ScGaO3 (Pna21) was studied in r²SCAN, where its piezoelectric coefficient e<sub>33</sub> along the direction of its maximum equals 0.47 C/m², its largest d<sub>33</sub> over all crystal orientations equals 2.1 pC/N, its highest longitudinal piezoelectric g constant equals 15.5 mV m/N, its largest shear piezoelectric strain constant equals 4.6 pC/N, its d<sub>h</sub> equals 2.2 pC/N and its maximum electromechanical coupling coefficient k_t² equals 0.6 %. Within r2SCAN+U+rVV10, CsKFe<sub>2</sub>Si<sub>2</sub>O<sub>8</sub> (P2<sub>1</sub>) is found to have a piezoelectric coefficient e<sub>33</sub> along the direction of its maximum of 0.71 C/m², a largest d<sub>33</sub> over all crystal orientations of 7.8 pC/N, a largest shear piezoelectric strain constant of 11.9 pC/N, a d<sub>h</sub> of 10.9 pC/N, a minimum principal converse piezoelectric coefficient d with the field along the polar axis of -2.6 pC/N and a largest transverse piezoelectric stress coefficient e<sub>31</sub>,f of a film clamped in plane of 0.47 C/m².